RPBE//rev-vdW-DF2 gives the reaction RhCp(CO)2* + O* → Rh(CO)2* + cyclo[CH(O)CHCHCHCH]* on Rh(111) precovered with 10.2 O per nm² (surface cell area 1.57 nm²) (remark: the barrier may be far too high, as the path may not begin at the reactant's lowest pose; the layer rearranges into a higher form than its reference, and a lower one may exist; the barrier may be too low, as DFT didn't follow the whole path; only an estimate, as no saddle converged; the clean surface's cell may differ in width; the clean surface's value is doubtful) a ΔΔE_TS (covered − clean, each vs. gas phase) of 2.85 eV.
optB88-vdW//rev-vdW-DF2 gives the reaction MoCp(CO)2(NO)* + H* → Mo(CO)2(NO)* + CpH* on Mo(110) precovered with 11.4 H per nm² (1.75 nm² cell) (remark: the same calculation in rev-vdW-DF2 missed its lab check on clean surfaces' barriers; only an estimate, as no saddle converged; the clean surface's cell may differ in width; the clean surface's value is doubtful) a ΔΔE_TS (covered − clean, each vs. gas phase) of 2.35 eV.
rev-vdW-DF2 gives the reaction Ni(CH2CHCH2)(Cp)* → Ni(Cp)* + CH2CHCH2* on Al/Ni-terminated NiAl(110) precovered with 2.1 CH2CHCH2 per nm² (surface cell area 0.94 nm²) (remark: this method missed its lab check on clean surfaces' barriers; DFT didn't follow the whole path; the clean surface's value is doubtful) a ΔΔE_TS (covered − clean, each vs. gas phase) of -0.32 eV.
RPBE//rev-vdW-DF2 predicts that CNC(CH₂)NC(a) → CH₂CNC(a) + CN(a) on Ru(0001) precovered with 7.9 × 10¹⁴ CH/cm² (surface cell area 1.02 nm²) (remark: the layer has a lower arrangement that the search missed; counts from the reactant's rearranged layer) has a ΔΔE_TS (covered − clean, each vs. gas phase) of 1.00 eV.
optB88-vdW//rev-vdW-DF2 predicts that the reaction MoCl5* + Si* → MoCl4* + SiCl* on Si-terminated tetragonal MoSi2(112) precovered with 16.9 Si per nm² (surface cell area 1.24 nm²) (remark: the same calculation in rev-vdW-DF2 missed its lab check on clean surfaces' barriers; the layer has a lower arrangement that the search missed; the surface itself rearranges; the layer rearranges into a lower form than its reference) has a ΔΔE_TS (covered − clean, each vs. gas phase) of 0.20 eV.
r2SCAN+rVV10//rev-vdW-DF2 predicts that the reaction Ni(CH2CHCH2)(Cp)* → Ni(cyclo[CCHCHCHCH])(CH2CHCH2)* + H* on Si-terminated NiSi2(111) precovered with 5.2 I per nm² (surface cell area 1.15 nm²) (remark: the same calculation in rev-vdW-DF2 missed its lab check on clean surfaces' barriers; the surface itself rearranges; DFT didn't follow the whole path; it binds differently on the clean surface) has a ΔΔE_TS (covered − clean, each vs. gas phase) of 1.93 eV.
RPBE//rev-vdW-DF2 gives SiH₄(ads) → SiH₃(ads) + H(ads) on TiSi₂(111) (C54 phase, Si termination, Br precoverage 8.8 nm⁻²) (surface cell area 1.36 nm²) (remark: the layer has a lower arrangement that the search missed; the barrier may be too high, as the path starts above the reactants' lowest state; the surface itself rearranges; counts from the reactant's rearranged layer; the top may be too high, as its layer is in a higher form than the reactant's; the search may have missed a lower arrangement of the layer; may include a further rebuilding of the surface; the layer is metastable; the clean surface's value is doubtful) a ΔΔE_TS (covered − clean, each vs. gas phase) of 2.14 eV.
RPBE//rev-vdW-DF2 predicts that the reaction Ta((CH3)3CN)(N(CH3)2)3* → Ta((CH3)3CN)(CH3NCH2)(N(CH3)2)2* + H* on Al-terminated Al3Ta(110) precovered with 15.1 H per nm² (surface cell area 1.86 nm²) (remark: it binds differently on the clean surface) has a ΔΔE_TS (covered − clean, each vs. gas phase) of 1.12 eV.